elementary step *AlI + *H → *Al + *HI over Mo(321) | rev-vdW-DF2 (remark: this method missed its lab check; no saddle, and the path may rise further; the top lies below the separated reactants or products) | E_a along the proposed path (from separately adsorbed reactants) 1.84 eV